Simulation summary

Ba5In2Ge [No. 140]; r2SCAN; Fermi-level DOS projected onto Ba 5d orbitals (per eV per Ba atom): 0.41; Fermi-level DOS projected onto In 5s orbitals (per eV per In atom): 0.021; Fermi-level DOS projected onto In 5p orbitals (per eV per In atom): 0.56; Fermi-level DOS projected onto Ge 4s orbitals (per eV per Ge atom): 0.007; Fermi-level DOS projected onto Ge 4p orbitals (per eV per Ge atom): 0.22
Gd3IrGa2AlGe2 [No. 38]; r2SCAN; Fermi-level DOS projected onto Gd 5d orbitals (per eV per Gd atom): 0.40; Fermi-level DOS projected onto Gd 4f orbitals (per eV per Gd atom): 0.034; Fermi-level DOS projected onto Ir 5d orbitals (per eV per Ir atom): 0.14; Fermi-level DOS projected onto Ga 4s orbitals (per eV per Ga atom): 0.010; Fermi-level DOS projected onto Ga 4p orbitals (per eV per Ga atom): 0.11; Fermi-level DOS projected onto Al 3p orbitals (per eV per Al atom): 0.090
CaY2Mg6 [No. 191]; r2SCAN; Fermi-level DOS projected onto Ca 3d orbitals (per eV per Ca atom): 0.81; Fermi-level DOS projected onto Y 4d orbitals (per eV per Y atom): 1.62
SrCuAlSi2 [I-4m2]; r2SCAN; Fermi-level DOS projected onto Sr 4d orbitals (per eV per Sr atom): 0.17; Fermi-level DOS projected onto Cu 3d orbitals (per eV per Cu atom): 0.063; Fermi-level DOS projected onto Al 3p orbitals (per eV per Al atom): 0.072; Fermi-level DOS projected onto Si 3p orbitals (per eV per Si atom): 0.16
RaSrPdO2F2 [No. 107]; r2SCAN; Fermi-level DOS projected onto Ra 6d orbitals (per eV per Ra atom): 0.027; Fermi-level DOS projected onto Sr 4d orbitals (per eV per Sr atom): 0.025; Fermi-level DOS projected onto Pd 4d orbitals (per eV per Pd atom): 0.87; Fermi-level DOS projected onto O 2p orbitals (per eV per O atom): 0.40; Fermi-level DOS projected onto F 2p orbitals (per eV per F atom): 0.005
Ba6Bi2AsS [No. 14]; r2SCAN+rVV10; Fermi-level DOS projected onto Ba 5d orbitals (per eV per Ba atom): 0.45; Fermi-level DOS projected onto Bi 6s orbitals (per eV per Bi atom): 0.014; Fermi-level DOS projected onto Bi 6p orbitals (per eV per Bi atom): 0.11; Fermi-level DOS projected onto As 4s orbitals (per eV per As atom): 0.009; Fermi-level DOS projected onto As 4p orbitals (per eV per As atom): 0.065; Fermi-level DOS projected onto S 3p orbitals (per eV per S atom): 0.028
LaCo5Zn7 [No. 44]; r2SCAN; Fermi-level DOS projected onto La 5d orbitals (per eV per La atom): 0.96; Fermi-level DOS projected onto La 4f orbitals (per eV per La atom): 0.072; Fermi-level DOS projected onto Co 3d orbitals (per eV per Co atom): 0.53; Fermi-level DOS projected onto Zn 3d orbitals (per eV per Zn atom): 0.011
YSc11 [No. 191]; r2SCAN; Fermi-level DOS projected onto Y 4d orbitals (per eV per Y atom): 1.04; Fermi-level DOS projected onto Sc 3d orbitals (per eV per Sc atom): 0.88